Computed values

TiSiN<sub>2</sub>O (P2<sub>1</sub>); PBE; atomic volume: 14 Å3/atom
HfTiO<sub>4</sub> (I-4m2); PBEsol+U; atomic volume: 13 Å3/atom